Simulation summary

## NiCo3BaO8 [R-3m], substitutional Cu on the Ni site (Cu(Ni)), 1 of 4 replaced
r²SCAN+rVV10 results
net spin magnetic moment per cell: 7 μB
largest local magnetic moment (spin contribution): 0.982 μB